rock-salt ScP in Fm-3m, Se substituting for P, 1 in 27
functional: SevenNet-0 (machine-learned potential)
substitution energy: -0.7 eV

Ba2Mg2Sb2O in P63/mmc, neutral Mg vacancy, 42-atom cell
functional: DD-RSH-CAM
remark: doubtful: the moment doesn't fit the electron count, so bands are partly filled on this k-mesh
theoretical max. energy gap near EF: 0.790 eV
theoretical E_LUMO − E_HOMO: 0.000 eV
total spin magnetic moment of the cell: 1 Bohr magnetons
largest local magnetic moment (spin contribution): 0.099 Bohr magnetons

Ga2AlN2As in Imm2
functional: mBEEF
density of electronic states g(E) within roughly 0.4 eV on either side of the Fermi level: 0.078 states/eV per atom

Ge2Si5C in P3m1, Ga replacing Si (GaSi) (site 3 of 5), on 1 of 20 sublattice sites
functional: r2SCAN
density of electronic states g(E) within roughly 0.4 eV on either side of the Fermi level: 0.096 states/eV per atom

AgZnVO4 in I-4, (100) slab, 7.6 Å thin film
functional: HSE06
mean nearest-neighbour distance: 1.800 Å
film thickness (nucleus to nucleus): 7.357 Å
shortest nearest-neighbor distance: 1.629 Å

Ti3Sn in Pm-3m, Cr replacing Sn (CrSn), on 1 of 8 sublattice sites
functional: r2SCAN
length of lattice vector a: 4.134 Å
mean distance between the dopant and its 12 nearest neighbours: 2.800 Å
relative variation of the volume per atom: -1.758 %

CsHgBiF6 in P312, neutral F interstitial, 27-atom cell
functional: HSE06
theoretical max. energy gap near EF: 3.159 eV
theoretical E_LUMO − E_HOMO: 1.395 eV
total spin magnetic moment of the cell: 1 Bohr magnetons
largest local magnetic moment (spin contribution): 0.194 Bohr magnetons

CdI2-type SiS2 in P-3m1
functional: HSE12
theoretical max. energy gap near EF: 2.514 eV
theoretical E_LUMO − E_HOMO: 2.514 eV

Hf3S4SeTe in Cm, Bi replacing Se (BiSe), on 1 of 4 sublattice sites
functional: HSE06+D3(BJ)
theoretical E_LUMO − E_HOMO: 0.000 eV

monoclinic Sc2O3, Cr replacing Sc (CrSc) (site 3 of 3), on 1 of 12 sublattice sites
functional: HSE06
theoretical max. energy gap near EF: 4.620 eV
theoretical E_LUMO − E_HOMO: 4.620 eV
total spin magnetic moment of the cell: 3 Bohr magnetons
largest local magnetic moment (spin contribution): 2.591 Bohr magnetons
expt.: undoped Sc2O3 (cubic, Ia-3): band gap 6.0 eV

Ba2MgGa4Al3 in P-4m2, neutral vacancy on the Ba sublattice (VBa), 30-atom simulation cell
functional: PBEsol
density of electronic states g(E) within roughly 0.4 eV on either side of the Fermi level: 0.364 states/eV per atom

MgCN2 in R-3m, Se replacing N (SeN), on 1 of 32 sublattice sites
functional: r2SCAN
total spin magnetic moment of the cell: 1 Bohr magnetons
largest local magnetic moment (spin contribution): 0.192 Bohr magnetons